| crystal | symmetry | case | theory | result |
|---|---|---|---|---|
| CoNiIn12 | I4/mmm | +1.5% biaxial strain in the (110) plane, other dimensions held | r2SCAN | mean nearest-neighbour distance 2.848 Å; min. In–1NN distance 2.700 Å; longest center-to-vertex distance in the In coordination polyhedron 3.459 Å |
| C₇H₅Cl₂NO₂ | P1̄ | keeping the C₇H₅Br₂NO₂ lattice | r2SCAN+D3(BJ) | mean nearest-neighbour distance 1.219 Å; average first-shell bond length around the Cl site 1.732 Å |
| SnLa₂SrO₆ | R3̄ | keeping the CaLa₂SnO₆ lattice | HSE06 | mean nearest-neighbour distance 2.125 Å; avg. NN distance at the Sr site (6 neighbors) 2.377 Å |
| Cu₂AgTi | Pmm2 | keeping the CoAgCu₂ lattice | r2SCAN | mean nearest-neighbour distance 2.528 Å; avg. NN distance at the Ti site (12 neighbors) 2.678 Å |
| Co₁₂NbTaTi₂ | P4/mmm | uniaxial [100] strain of +1.6%, laterally clamped | r2SCAN | mean nearest-neighbour distance 2.519 Å; min. Co–1NN distance 2.509 Å; longest center-to-vertex distance in the Co coordination polyhedron 2.576 Å |
| rock-salt ScSe | Fm-3m | -4.5% biaxial strain in the (111) plane, other dimensions held | r2SCAN | mean nearest-neighbour distance 2.653 Å; min. Sc–1NN distance 2.653 Å; longest center-to-vertex distance in the Sc coordination polyhedron 2.653 Å |
| diiron triselenide | R3̄ | keeping the Fe₂S₃ lattice | PBEsol | mean nearest-neighbour distance 2.241 Å; avg. NN distance at the Se site (4 neighbors) 2.293 Å |
| Bi₂ZrTi₃P₂ | P3m1 | keeping the Hf₃ZrBi₂P₂ lattice | r2SCAN | mean nearest-neighbour distance 2.662 Å; avg. NN distance at the Ti site (3 neighbors) 2.528 Å |
| Sb₆GaP₄As₃ | R3m | keeping the In₆GaP₄As₃ lattice | r2SCAN | mean nearest-neighbour distance 2.662 Å; avg. NN distance at the Sb site (4 neighbors) 2.733 Å |
| Nb2Ti2BiSb | I4mm | on the lattice of Hf2Ti2BiSb | r2SCAN | mean nearest-neighbour distance 2.852 Å; avg. NN distance at the Nb site (5 neighbors) 2.900 Å |
| tantalum disilicide | Cmcm | keeping the ZrSi₂ lattice | r2SCAN | mean nearest-neighbour distance 2.606 Å; avg. NN distance at the Ta site (10 neighbors) 2.815 Å |
| CsH₃Cd₂S₂O₁₀ | C2/m | keeping the CsH₃Cu₂S₂O₁₀ lattice | PBEsol | mean nearest-neighbour distance 1.503 Å; avg. NN distance at the Cd site (4 neighbors) 2.192 Å |